Calculated properties

VTa₂SiC₄ [P3m1, #156], on the lattice of Ta2NbSiC4
functional: r2SCAN meta-GGA
density of states N(E) averaged over approximately EF ± 0.2 eV: 0.541 states/eV per atom

BaSbO₃ [R3̄, #148], -2.25% biaxial strain in the (11-20) plane
functional: BEEF-vdW
atomic volume: 15.3 Å³ per atom

InAu₂ [I4/mmm, #139]
functional: r2SCAN meta-GGA
remark: without LO-TO splitting
highest-frequency Γ mode without LO–TO splitting: 149 cm^-1

W₂TiTa [P2/m, #10]
functional: DFT (PBEsol)
room-temperature resistivity: 16.1 micro-ohm cm

laitakarite (Bi₄Se₂S), at 1.5 GPa
functional: r²SCAN+D3(BJ)
remark: without LO-TO splitting
highest-frequency Γ mode without LO–TO splitting: 221 cm^-1

BiGaTeSe [Cm, #8]
functional: HISS
atomic volume: 29.1 Å³ per atom

Mg2C3 [Pnnm]
functional: DFT (PBEsol)
atomic volume: 12.5 Å³ per atom

Rb2CaCl2Br2 [I4/mmm]
functional: LDA+U
remark: doubtful
hole effective mass (harmonic mean over directions): 2.098 m₀

InIr₂Y₂ [Immm, #71], -1.5% biaxial strain in the (100) plane
functional: r2SCAN meta-GGA
atomic volume: 21.2 Å³ per atom

ZnAu₂CaSr [Imm2, #44], +1% uniaxial strain along [001]
functional: HSE06 hybrid DFT
wavenumber of the lowest-lying optical phonon at the Brillouin zone centre (negative if imaginary): 54.71 cm^-1

Ga₂Li₂ScCa [P3̄m1, #164], +3% biaxial strain in the (0001) plane
functional: DFT (PBEsol)
remark: without LO-TO splitting
highest-frequency Γ mode without LO–TO splitting: 369 cm^-1

BiSnF₅ [C2/c, #15]
functional: TASK
remark: doubtful
hole effective mass (harmonic mean over directions): 0.863 m₀

SnRu₂Cr [R3̄m, #166]
functional: PBEsol+SOC
density of states N(E) averaged over approximately EF ± 0.4 eV: 0.522 states/eV per atom
maximum atom-resolved spin moment: 2.307 Bohr magnetons
maximum magnitude of the site-projected orbital moment: 0.005 Bohr magnetons

V₃P [Pm3̄n, #223]
functional: DFT-LDA
computed electronic band gap: 0.00 eV

Y₃NO₃ [R3̄m, #166]
functional: DFT (PBEsol)
E_f: -3.00 eV/atom

MoW₂Si₂C₅ [P3m1, #156]
functional: DFT (PBEsol)
density of states N(E) averaged over approximately EF ± 0.2 eV: 0.402 states/eV per atom

Li₂RbCsBr₂Cl₂ [Amm2, #38]
functional: r2SCAN meta-GGA
remark: doubtful: the cell and its end members may not have kept one structure
excess enthalpy over a mechanical mixture of Amm2 CsRbLi₂Br₄ and Amm2 CsRbLi₂Cl₄: 20.23 meV atom⁻¹

KNaSeO₄ [I4̄, #82]
functional: SevenNet-0 (machine-learned potential)
wavenumber of the lowest-lying optical phonon at the Brillouin zone centre (negative if imaginary): 60.40 cm^-1

MoWTa₂N₄ [Amm2, #38]
functional: PET-OMat-S (machine-learned potential)
modulus of rigidity (Hill average): 184.1 GPa
aggregate Young's modulus Y (VRH): 470.0 GPa
ν (Hill average): 0.276
longitudinal wave speed cL in a polycrystal: 6.607 km/s
polycrystalline shear wave velocity: 3.674 km/s
Debye temperature from elastic constants: 554.3 K

PbMn₃ [P6₃/mmc, #194]
functional: r2SCAN meta-GGA
wavenumber of the lowest-lying optical phonon at the Brillouin zone centre (negative if imaginary): 68.53 cm^-1

SnGeSi₆ [Pmm2, #25], +3% shear strain between [010] and [001]
functional: r2SCAN meta-GGA
wavenumber of the lowest-lying optical phonon at the Brillouin zone centre (negative if imaginary): 77.25 cm^-1

MgCaC₃ [Pmn2₁, #31]
functional: r2SCAN meta-GGA
low-frequency dielectric constant: 12.1

delta-Sb₂Te
functional: rVV10
density of states N(E) averaged over approximately EF ± 0.2 eV: 0.058 states/eV per atom

chalcopyrite magnesium germanium arsenide
functional: OFR2
computed direct gap Eg,dir: 0.992 eV

In3GaP2Sb2 [Cm]
functional: HISS+SOC
atomic volume: 28.1 Å³ per atom

AgZnPd₄Pt₄ [C2/m, #12]
functional: PET-MAD-S 1.6 (machine-learned potential)
bulk elastic modulus: 179 GPa

CuPtLa₂Ge₂ [P6̄m2, #187]
functional: DFT (PBEsol)
remark: without LO-TO splitting
highest-frequency Γ mode without LO–TO splitting: 231 cm^-1

Sr4PbSe5 [I4/m]
functional: DFT-LDA
remark: doubtful: it includes the strain energy of another functional's geometry
E_f: -1.78 eV/atom

Zn₂AsN₃ [Cmc2₁, #36]
functional: r2SCAN meta-GGA
electron effective mass: 0.20 m₀

BeCd2Hg3Te6 [P3m1]
functional: PET-MAD-S 1.6+D3(BJ) (machine-learned potential)
E_f: -0.31 eV/atom

BaPtSn3 [I4mm], on the lattice of BaPtGe3
functional: r2SCAN meta-GGA
avg. NN distance rNN: 2.673 Å
mean distance between the Sn site and its first-shell neighbors: 2.692 Å

AgRb₄CsO₂Te [P4/mmm, #123]
functional: DFT (PBEsol)
remark: doubtful
hole effective mass (harmonic mean over directions): 2.011 m₀